{"formula": "hexagonal La2O3", "sg": "P-3m1", "case": "+4.5% shear strain between [1-100] and [0001]", "xc": "r2SCAN+SOC", "remark": "doubtful", "electron effective mass [m0]": 1.34}
{"formula": "Bi2Te3", "sg": "P-3m1", "case": "biaxial ε∥ = -2%, (0001) plane", "xc": "rev-vdW-DF2", "electron effective mass [m0]": 0.11, "measured": "unstrained Bi2Te3 (tetradymite, R-3m): electron mass 0.58 m_e (density-of-states)"}
{"formula": "Ag2CuPS4", "sg": "I-42m", "xc": "DFT (PBEsol)", "electron effective mass [m0]": 0.19}
{"formula": "C8H7SbO2", "sg": "P21", "xc": "rVV10", "electron effective mass [m0]": 2.13}
{"formula": "MgBeGe2P4", "sg": "I-4", "xc": "HSE06 hybrid DFT", "electron effective mass [m0]": 0.44}
{"formula": "SrCaNI", "sg": "P-3m1", "xc": "DFT (PBEsol)", "electron effective mass [m0]": 0.67}
{"formula": "tetragonal WO3", "sg": "P4/ncc", "xc": "DFT (PBEsol)", "remark": "doubtful: the cell's symmetry or starting geometry may have kept it from a lower structure", "electron effective mass [m0]": 0.24, "measured": "WO3 (P21/c): electron mass 0.9 m_e (298 K, approximate value)"}
{"formula": "Zr2GeSiO8", "sg": "I-4", "xc": "DFT (PBEsol)", "electron effective mass [m0]": 1.60}
{"formula": "Ba2Pd2SeS3", "sg": "Ima2", "xc": "HLE16", "electron effective mass [m0]": 0.74}
{"formula": "C12H32N2S9", "sg": "C2", "xc": "optB88-vdW", "remark": "doubtful", "electron effective mass [m0]": 6.29}
{"formula": "AlGaS2Se", "sg": "Cmc21", "case": "biaxial ε∥ = +0.8%, (010) plane", "xc": "r2SCAN+D3(BJ)", "electron effective mass [m0]": 0.42}
{"formula": "SrBi2O4", "sg": "C2/m", "case": "biaxial ε∥ = -3%, (100) plane", "xc": "BLYP+D3", "remark": "doubtful", "electron effective mass [m0]": 0.50}